DFT results

PBE0-D3(BJ)/SMD//B3LYP-D4 with no outer waters gives the aqueous conversion of [Ru(C6H4O2)(H2O)4]⁺ (octahedral, doublet, ligand bound by 2 phenolic O) to [Ru(C6H5O2)(OH)(H2O)3]⁺ (octahedral, doublet, ligand bound by 1 phenolic O and 1 phenolic OH, protonated at coordinated phenolic O) (balanced by liquid water; ligand, in any protonation state: catecholate) (remark: not checked against measurements) a standard Gibbs energy change at 25 °C of 18.4 kJ/mol.

LC-ωPBE-D3(BJ)/SMD//B3LYP-D4 with no outer waters predicts that the aqueous conversion of [Co(C2H3N3)(H2O)5]³⁺ (octahedral, singlet, ligand bound by 1 ring N, protonated at ring N) to [Co(C2H4N3)(OH)(H2O)4]³⁺ (octahedral, quintet, ligand bound by 1 ring N, protonated at ring N ×2) (balanced by liquid water; ligand, in any protonation state: 1,2,4-triazole) (remark: not checked against measurements) has a standard Gibbs energy change at 25 °C of 46.3 kJ/mol.

r2SCAN-D4/SMD//B3LYP-D4 with no outer waters predicts that the aqueous conversion of [Ti(C2H3O2)(OH)3(H2O)] (distorted octahedral, singlet, ligand bound by 2 carboxyl O) to [Ti(C2H3O2)(OH)3(H2O)2] (octahedral, singlet, ligand bound by 1 carboxyl O) (balanced by liquid water; ligand, in any protonation state: acetate) (remark: not checked against measurements) has a standard Gibbs energy change at 25 °C of 12.3 kJ/mol.

r2SCAN-D4/SMD//B3LYP-D4 with no outer waters predicts that the aqueous conversion of [Hg(C3H4N2)(H2O)5]²⁺ (distorted octahedral, singlet, ligand bound by 1 ring N, protonated at ring N) to [Hg(C3H4N2)(H2O)2]²⁺ (T-shaped, singlet, ligand bound by 1 ring N, protonated at ring N) (balanced by liquid water; ligand, in any protonation state: imidazole) (remark: not checked against measurements) has a standard Gibbs energy change at 25 °C of 9.4 kJ/mol.

ωB97M-V/SMD//B3LYP-D4 with no outer waters predicts that the aqueous conversion of [In(C2H7NO)2(H2O)2]³⁺ (distorted octahedral, singlet, ligand bound by 2 alcohol OH and 2 amine N, protonated at coordinated alcohol O ×2) to [In(C2H7NO)(C2H8NO)(OH)(H2O)3]³⁺ (octahedral, singlet, ligand bound by 1 alcohol OH and 1 amine N, protonated at alcohol O, amine N and coordinated alcohol O) (balanced by liquid water; ligand, in any protonation state: ethanolamine) (remark: not checked against measurements) has a standard Gibbs energy change at 25 °C of 25.1 kJ/mol.

r2SCAN-D4/SMD//B3LYP-D4 with no outer waters gives the aqueous conversion of [Cu(C2HO4)(H2O)2] (roughly seesaw, singlet, ligand bound by 2 carboxyl O, protonated at carboxyl O) to [Cu(C2HO4)(H2O)2] (T-shaped, singlet, ligand bound by 1 carboxyl O, protonated at carboxyl O) (ligand, in any protonation state: oxalate) (remark: not checked against measurements) a standard Gibbs energy change at 25 °C of 4.3 kJ/mol.

ωB97M-V/SMD//B3LYP-D4 with no outer waters gives the aqueous conversion of [Zn(C6H4NO2)(H2O)4]⁺ (octahedral, singlet, ligand bound by 1 carboxyl O and 1 ring N) to [Zn(C6H4NO2)(H2O)3]⁺ (trigonal bipyramidal, singlet, ligand bound by 1 carboxyl O and 1 ring N) (balanced by liquid water; ligand, in any protonation state: picolinate) (remark: not checked against measurements) a standard Gibbs energy change at 25 °C of 4.1 kJ/mol.

r2SCAN-D4/SMD//B3LYP-D4 with no outer waters predicts that the aqueous conversion of [Sc(C2H5O7P2)(OH)(H2O)3]⁻ (distorted octahedral, singlet, ligand bound by 2 phosphoryl O, protonated at alcohol O and phosphoryl O) to [Sc(C2H4O7P2)(H2O)4]⁻ (octahedral, singlet, ligand bound by 2 phosphoryl O, protonated at alcohol O) (balanced by liquid water; ligand, in any protonation state: 1-hydroxyethane-1,1-diphosphonate) (remark: not checked against measurements) has a standard Gibbs energy change at 25 °C of 11.7 kJ/mol.

r2SCAN-D4/SMD//B3LYP-D4 with no outer waters predicts that the aqueous conversion of [WO2(C4H3O6)(OH)(H2O)]²⁻ (distorted octahedral, singlet, ligand bound by 1 alcohol O and 1 carboxyl O, protonated at alcohol O) to [WO2(C4H3O6)(OH)]²⁻ (octahedral, singlet, ligand bound by 1 alcohol O and 2 carboxyl O, protonated at alcohol O) (balanced by liquid water; ligand, in any protonation state: L-tartrate) (remark: not checked against measurements) has a standard Gibbs energy change at 25 °C of -10.7 kJ/mol.

LC-ωPBE-D3(BJ)/SMD//B3LYP-D4 with no outer waters gives the aqueous conversion of [TeO(C2O4)(OH)3]⁻ (distorted octahedral, singlet, ligand bound by 2 carboxyl O) to [Te(C2O4)(OH)5]⁻ (octahedral, singlet, ligand bound by 1 carboxyl O) (balanced by liquid water; ligand, in any protonation state: oxalate) (remark: not checked against measurements) a standard Gibbs energy change at 25 °C of 14.5 kJ/mol.

LC-ωPBE-D3(BJ)/SMD//B3LYP-D4 with no outer waters gives the aqueous conversion of [In(CH2N5)(CH3N5)(OH)(H2O)3]⁺ (octahedral, singlet, ligand bound by 2 ring N, protonated at ring N) to [In(CH3N5)2(OH)2(H2O)2]⁺ (octahedral, singlet, ligand bound by 2 ring N, protonated at ring N ×2) (balanced by liquid water; ligand, in any protonation state: 5-aminotetrazolate) (remark: not checked against measurements) a standard Gibbs energy change at 25 °C of -5.7 kJ/mol.

LC-ωPBE-D3(BJ)/SMD//B3LYP-D4 with no outer waters predicts that the aqueous conversion of [VO(C6H7O7)(OH)(H2O)]⁺ (distorted octahedral, singlet, ligand bound by 1 alcohol O and 2 carboxyl O, protonated at carboxyl O ×3) to [VO(C6H6O7)(H2O)2]⁺ (octahedral, singlet, ligand bound by 1 alcohol O and 2 carboxyl O, protonated at carboxyl O ×2) (balanced by liquid water; ligand, in any protonation state: citrate) (remark: not checked against measurements) has a standard Gibbs energy change at 25 °C of 10.9 kJ/mol.

PBE0-D3(BJ)/SMD//B3LYP-D4 with no outer waters gives the aqueous conversion of [Ag(NO3)(H2O)3] (distorted tetrahedral, singlet, ligand bound by 1 O) to [Ag(NO3)(H2O)] (linear, singlet, ligand bound by 1 O) (balanced by liquid water; ligand, in any protonation state: nitrate) (remark: not checked against measurements) a standard Gibbs energy change at 25 °C of -8.1 kJ/mol.

ωB97M-V/SMD//B3LYP-D4 with no outer waters gives the aqueous conversion of [Zn(OH)(H2O)5]⁺ (octahedral, singlet) to [Zn(OH)(H2O)3]⁺ (tetrahedral, singlet) (atom balance closed with H2O(liq)) (remark: not checked against measurements) a standard Gibbs energy change at 25 °C of 2.0 kJ/mol.

ωB97M-V/SMD//B3LYP-D4 with no outer waters predicts that the aqueous conversion of [Ce(H3SiO4)(H2O)7]³⁺ (square antiprismatic, singlet, ligand bound by 1 O, protonated at O ×3) to [Ce(H3SiO4)(H2O)6]³⁺ (capped octahedral, singlet, ligand bound by 1 O, protonated at O ×3) (balanced by liquid water; ligand, in any protonation state: silicate) (remark: not checked against measurements) has a standard Gibbs energy change at 25 °C of 13.8 kJ/mol.

ωB97M-V/SMD//B3LYP-D4 with no outer waters predicts that the aqueous conversion of [Ti(H2PO2)(OH)3(H2O)2] (distorted octahedral, singlet, ligand bound by 1 O) to [TiO(H2PO2)(OH)(H2O)2] (trigonal bipyramidal, singlet, ligand bound by 1 O) (balanced by liquid water; ligand, in any protonation state: hypophosphite) (remark: not checked against measurements) has a standard Gibbs energy change at 25 °C of 9.1 kJ/mol.